DFT results

Task: estimate the r2SCAN result for tetragonal W3Si4 (space group No. 139).
Answer: average QTAIM atomic volume of W 15.3 Å3 and average QTAIM atomic volume of Si 12.5 Å3